DFT results

Formula & Symmetry & System & Theory & Result \\
\hline
CdSeSn & Cmme & - & r2SCAN+rVV10 & hyperbolic bandwidth 0.00 eV; C* value in CIELAB colour space 3; CIE 1976 lightness (L*) 83.3; a* value -2; b* component in CIE L*a*b* color space -2; plasma energy (minimum over polarisation directions) 4.05 eV \\
AgInS$_{4}$Si & I$\bar{4}$ & - & r2SCAN+rVV10 & rigidity modulus 14 GPa; tensile modulus 38 GPa \\
HgS$_{3}$Zn$_{2}$ & Fdd2 & - & r2SCAN+rVV10 & bulk modulus B$_{0}$ 74 GPa \\
Mg$_{2}$N$_{4}$SrU & I$\bar{4}$2m & - & DFT-HSE06 & calculated energy gap 1.6 eV \\
S$_{2}$SeZn$_{3}$ & Cc & temperature: 300, mass of: Se, mass: 32.1 & Boltzmann equation in r2SCAN, with Se's mass set to 32.1 & four-phonon contribution to the total scattering rate of heat-carrying phonons at 300 K with one element's mass modified (BTE, r2SCAN) 21.1 %; mean free path Λ$_{50}$ at which the normalized cumulative κ$_{lat}$ reaches 0.5 (r²SCAN BTE, one element's mass modified, T = 300 K) 296.4 nm; a-axis lattice thermal conductivity κ$_{lat}$ at 300 K with mass substitution on one element (r2SCAN, phonon BTE) 29.82 W/m-K; r2SCAN lattice thermal conductivity κ$_{lat}$ in the b direction at 300 K from the Boltzmann transport equation with one element's mass altered 27.24 W/m-K; κ$_{L}$ along c at 300 K (r2SCAN BTE, mass of one atomic species changed) 29.07 W/m-K \\
GeSc$_{5}$Se$_{5}$ & C2/m & - & DFT-r2SCAN & variation of reflectance R with polarisation at 633 nm 4 points; imaginary part of the interband dielectric function averaged over 800–2500 nm 3.6; ⟨σ$_{abs}$⟩/V over the 700–1350 nm band for a small sphere in H₂O 4.8 μm² per μm³; ⟨σ$_{abs}$⟩/V over the 400–700 nm band for a small sphere in H₂O 11.2 μm² per μm³ \\
calcite-type BGaO$_{3}$ & R$\bar{3}$c & - & DFT-r2SCAN & bulk modulus B$_{0}$ 215 GPa \\
K$_{2}$Te$_{3}$ & Pnma & temperature: 600, bands: hse06, carriers: electrons, doping: 19 & r2SCAN's bands fitted to HSE06's (with spin-orbit coupling) & energy gap E$_{g}$ of the band structure used, at the HSE06+SOC level 1.22 eV \\